Computed values

ωB97X-D3(BJ) gives gaseous Rh(C5Me5)(CO)2⁻ (doublet, anion of: dicarbonyl(pentamethylcyclopentadienyl)rhodium) a lowest Hirshfeld spin population on one carbonyl ligand of 0.10 and a highest Hirshfeld spin population on one carbonyl ligand of 0.23.
rev-vdW-DF2 gives AlH3(N(CH3)3) adsorbed on Al-terminated RuAl(100) precovered with 2.5 acac per nm² (1.61 nm² cell, acac: acetylacetonate) (remark: this method missed its lab check on clean surfaces) an adsorption energy (negative if bound) of -1.75 eV.
ωB97M-V//r2SCAN+rVV10 predicts that tBuNH2 adsorbed on a free monolayer of MoS2 (adsorbed as the whole molecule, 0.72 per square nanometre) (remark: not checked against measurements) has an adsorption energy (negative if bound) of -0.43 eV.
LAK on r2SCAN geometries gives an In atom (bonded to 5 O and 1 H; to 6 O without the defect; 2.32 Å from the defect) at an O vacancy holding one H (charge +1; as H on metal; the missing O was bonded to 2 In and 2 Ga; nearest metals Ga at 1.8 Å, Ga at 2.0 Å, In at 2.3 Å, In at 2.4 Å and Ga at 3.4 Å) in a-InGaZnO (In:Ga:Zn = 4:1:1) (remark: such values missed their lab check, which had only other elements; a learned potential made the glass) a quadrupole coupling C_Q of ¹¹⁵In of 126 MHz.
r2SCAN+rVV10 predicts that the reaction Mo(CO)6 → Mo(CO)5* + CO* at a full inhibitor layer of hexanethiol (bound by HexSH → C6H13S* + ½ H2; 6.1 per nm²), less one molecule per cell, on bare (110) face of tungsten (surface cell area 1.48 nm²) (remark: not checked against measurements; the reference layer relaxed to a lower form) has a reaction energy (from the separated reactants to the adsorbed products) of -1.52 eV.
rev-vdW-DF2 predicts that Ta((CH3)3CN)(N(CH3)2)N adsorbed on N-terminated ε-TaN(10-11) has a net Bader charge on the adsorbate of -0.83 e, a work function change on adsorption (one adsorbate per 1.96 nm²) of -0.55 eV and a highest harmonic wavenumber of the adsorbate of 3029 cm-1.
r2SCAN on r2SCAN+rVV10 geometries gives a surface O atom (bonded to H and 3 Mg, and to O of the adsorbate; donating 2 H bonds to O; 0.2 Å above the adsorbate-free surface's top heavy atom) beside adsorbed atomic O on hydroxylated MgO(111), with 13.1 bridging OH per nm² (coverage 1.09 per nm²) (remark: at best metastable, as a reacted form is lower) a Bader charge of O (ground state) of -0.95 e.
r²SCAN gives Al in Fm-3m (in uniaxial strain normal to (111), lateral lattice held) a lowest phonon frequency (over a small supercell's wavevectors without the translations, negative if imaginary, at 12% tensile strain) of 2.48 THz and a lowest phonon frequency (over a small supercell's wavevectors without the translations, negative if imaginary, at 15% tensile strain) of 1.72 THz.
r2SCAN+rVV10 gives a ferroelectric Pca2_1 Hf0.5Zr0.5O2(111) film sandwiched between Ru(0001) electrodes under short-circuit conditions (6 cation planes thick, ordered alloy, hcp Ru strained to fit the film, abrupt single-domain model, polarization counted from cubic fluorite, with Si in place of all the outermost cations at its top interface, at the top electrode) (remark: this method missed its lab check; includes any change in the interface's bonding) a change in the electron barrier on polarization switching (pointing away from the electrode minus toward it) of -0.63 eV, a change in the electron barrier on polarization switching (pointing away from the electrode minus toward it, scaled to a thick film) of -0.53 eV and an effective screening length of -0.073 Å.
transition-state theory on optB88-vdW//r2SCAN+rVV10 gives the reaction AlMe2(OiPr) → C5H12AlO* + H* (by C-H scission; AlMe2(OiPr) = isopropoxodimethylaluminium) on bare Cu(111) (0.88 nm² cell, gas at 10 Pa) (remark: r2SCAN+rVV10 missed its lab check on sticking probabilities) a Arrhenius activation energy of the reaction from the adsorbed state (250 °C) of 0.71 eV, a log10 of the rate constant of the reaction from the adsorbed state in s⁻¹ (250 °C) of 6.0, a log10 of the reverse rate constant in s⁻¹ (250 °C) of 10.6 and a log10 of the reaction probability per collision (250 °C) of -0.6.
LDA gives wurtzite AlN carrying Hf on the cation sublattice at 4.17% site occupancy and C on the anion sublattice at 4.17% site occupancy (stress-free, Al46Hf2C2N46 SQS supercell, one configuration, monodomain) (remark: the same calculation in r2SCAN+rVV10 missed its lab check) a piezoelectric constant d33 of 8.4 pm/V, a piezoelectric constant d31 of -3.2 pm/V, a piezoelectric constant d15 of -2.8 pm/V and a piezoelectric constant d33,f of a clamped film (along c) of 6.22 pm/V.
transition-state theory on optB88-vdW//r2SCAN+rVV10 predicts that the reaction O-H* + WF6 → O-WF5* + HF at a full inhibitor layer of acetic acid (bound by AcOH + OH* → C2H3O2* + H2O; 5.4 per nm²) on OH-terminated amorphous Al2O3 (7.2 OH nm⁻²) (supercell area 1.11 nm², p_gas = 10 Pa) (remark: not checked against measurements; an unconfirmed saddle; one patch of a glass that a learned potential made; the reference layer relaxed to a lower form; the slab has a lower form; with estimated vibrations) has a log10 of the net rate per site in s⁻¹, ignoring competing reactions (250 °C) of -21.1, a log10 of the net rate per site in s⁻¹, ignoring competing reactions (400 °C) of -16.6 and a log10 of the net rate per site in s⁻¹, ignoring competing reactions (550 °C) of -13.7.
r2SCAN+rVV10 predicts that a top Zn atom (originally bonded to 3 O) carrying 2 Cl and 1 en (the surface has 2 H on its O atoms; en = ethylenediamine) on ZnO(10-10) (wurtzite, P6_3mc, bare surface) (1.34 nm² supercell) (remark: a state may be metastable) has a Bader charge of the Zn atom of 1.21 e, a total Bader charge of the ligands of -1.09 e, an outward displacement of the Zn atom of 2.19 Å, a length of the Zn atom's shortest bond to the surface of 1.93 Å and a number of the Zn atom's remaining bonds to the surface of 1.
a collision-limit estimate on PBE0-D3(BJ) gives the gas-phase reaction NI → N + I (remark: not checked against measurements) a log10 of an upper bound on the high-pressure rate constant in s⁻¹ (200 °C) of -4.9, a log10 of an upper bound on the high-pressure rate constant in s⁻¹ (300 °C) of -1.5 and a log10 of an upper bound on the high-pressure rate constant in s⁻¹ (400 °C) of 0.9.
transition-state theory on r2SCAN+rVV10 gives a single Cu adatom on clean AlN(10-10) (remark: this method missed its lab check on barriers) a rate per path of hopping in the second easiest direction (25 °C) of 3e-09 s⁻¹, a rate per path of hopping in the second easiest direction (100 °C) of 5.9e-05 s⁻¹, a rate per path of hopping in the second easiest direction (250 °C) of 4.7 s⁻¹ and a rate per path of hopping in the second easiest direction (400 °C) of 2400 s⁻¹.
r²SCAN gives B-doped ZnO (P63mc, 6.25% of Zn sites substituted, 2.6×10²¹ cm⁻³) (periodic dopants in the neutral charge state, lattice vectors of the r2SCAN-relaxed undoped host, spin-orbit effects omitted) (remark: not checked against measurements) a shift of the valence band edge on doping (aligned at the host's cores) of -0.064 eV, a spectral weight kept by the valence band edge of 70 %, a share of the valence band edge on B of 0.0 %, a shift of the conduction band edge on doping (aligned at the host's cores) of -0.258 eV, a spectral weight kept by the conduction band edge of 90 % and a share of the conduction band edge on B of 2.7 %.
r²SCAN predicts that one nitrogen atom introduced into the amorphous W2N structure (individual cell, minimum-energy site, local environment: W at 2.02, 2.08, 2.09, 2.09 Å) (remark: a learned potential made the glass) has a vibrational frequency of N in the fixed host (lowest of three modes) of 481 cm⁻¹, a vibrational frequency of N in the fixed host (middle of three modes) of 548 cm⁻¹ and a vibrational frequency of N in the fixed host (highest of three modes) of 636 cm⁻¹.
HSE06 on r2SCAN geometries gives an In atom (with a share of the trapped electrons; neighbours O at 2.15, 2.17, 2.51 and 2.52 Å; nearest metal In at 3.09 Å; 1.71 Å from the defect) at an O vacancy (charge 0; the missing O was bonded to 3 In; nearest metals In at 1.7 Å, In at 2.1 Å, In at 2.3 Å, In at 3.3 Å and In at 4.0 Å) in amorphous-phase In2O3 (remark: such values missed their lab check, which had only other elements; a learned potential made the glass; the structure isn't a minimum in HSE06; it may ionize in a larger cell; the sign means little, as η is near 1) a quadrupole coupling C_Q of ¹¹⁵In of -289 MHz and a field-gradient asymmetry η of 0.89.
rev-vdW-DF2 predicts that the band of the bend of GeH bonded to two Ge and Si (mixed with the bend of GeH bonded to Ge and two Si; 2 modes per cell) on Si0.5Ge0.5(100)-(2×1), with one H on each dimer atom (1.2 nm² cell) (remark: one random arrangement of the alloy) has a harmonic wavenumber (intensity-weighted mean) of 525 cm-1.
scalar-relativistic r2SCAN gives the isolated neutral Be–F diatomic system (most stable electronic state found within the spin-unrestricted approach) a net number of unpaired spins (0.05 Å apart) of 1, a net number of unpaired spins (0.07 Å apart) of 1, a net number of unpaired spins (0.1 Å apart) of 1, a net number of unpaired spins (0.125 Å apart) of 1, a net number of unpaired spins (0.15 Å apart) of 1 and a net number of unpaired spins (0.2 Å apart) of 1.
HSE06 (relaxed in HSE06) predicts that an O vacancy with two H inside, in amorphous InGaO (cation ratio In:Ga = 1:1) (site-averaged) (remark: a learned potential made the glass; not checked against measurements) has a reaction energy per H of filling the vacancy from H2 gas (negative if favourable) (charge 0 when empty and 0 when filled, Fermi level at the conduction band minimum) of 0.07 eV and a reaction energy per H of filling the vacancy from H2 gas (negative if favourable) (charge +2 when empty and 0 when filled, Fermi level at the conduction band minimum) of 0.00 eV.
r2SCAN+rVV10 gives wurtzite ZnO with 33.3% Sr on the cation sublattice (0 GPa, one Zn32Sr16O48 quasirandom supercell, spatially uniform +P to −P switching through P6_3/mmc) a volume per cation site (at the transition state) of 27.73 Å³, a c/a ratio (at the transition state) of 1.345 and a calculated band gap (at the transition state) of 1.83 eV.
r2SCAN + a Boltzmann size-effect model gives tetragonal Ag2SrGe2 in #139 (monocrystalline with (101) top facet, current flow along [010], zero surface specularity) (remark: not checked against measurements; its bulk resistivity comes from a calculation that missed its lab check) a square-wire resistivity at 295 K (5 nm wide) of 54.8 μΩ cm, a square-wire resistivity at 295 K (10 nm wide) of 34.9 μΩ cm and a square-wire resistivity at 295 K (20 nm wide) of 24.8 μΩ cm.
LAK gives tetragonal Pt2LuSi2 in #139 (r2SCAN lattice parameters and atomic positions) a mean Fermi velocity of 6.16 ×10⁵ m/s.